Within WC, delta-Al3Pd2 in P-3m1 is found to have a density of states within about 0.2 eV of the Fermi level of 0.234 states/eV per atom.
Within LDA, Cu5Ca in P6/mmm is found to have a density of states within about 0.2 eV of the Fermi level of 0.433 states/eV per atom.
Within r²SCAN, TaRhAl2 in P4/mmm (on the lattice of TaRhCo2) is found to have a density of states within about 0.2 eV of the Fermi level of 0.428 states/eV per atom, a mean Fermi velocity of 5.831 10⁵ m/s, a Drude plasma energy (mean over directions) of 6.139 eV, a Drude plasma energy (in the basal plane) of 6.779 eV, a Drude plasma energy (along c) of 4.600 eV and a resistivity times mean free path, ρλ (mean over directions) of 9.886 10⁻¹⁶ Ω m².
wurtzite MgSe (under biaxial strain of +1% in the (0001) plane) was studied in PBEsol, where its hole mass (harmonic mean over directions) equals 0.467 m_e, its energy relative to the unstrained cell equals 1.125 meV/atom and its mean in-plane stress, positive in tension equals 0.708 GPa.